DFT results

Q: What does PET-MAD (on structures that it relaxed, not DFT) give for the (001) facet of tetragonal La₂Sb [I4/mmm, No. 139]?
A: The MLIP activation barrier Ea for NH₃ dissociation from the gas phase at MLIP-optimized geometries is 0.37 eV and the activation energy for NH₃* dissociation (ML potential energies and geometries) is 1.25 eV.

Task: estimate the PET-MAD (on structures that it relaxed, not DFT) result for the (131) facet of orthorhombic LaNiGa₂ [Cmcm, No. 63].
Answer: MLIP activation barrier Ea for NH₃ dissociation from the gas phase at MLIP-optimized geometries 0.08 eV and activation energy for NH₃* dissociation (ML potential energies and geometries) 1.00 eV